Computed values

cubic AlP; HSE06@PBE; computed bandgap energy 2.35 eV; vs experimental value: band gap 2.52 eV
InAlSeTe (P3m1); PBE0@PBE; computed bandgap energy 1.72 eV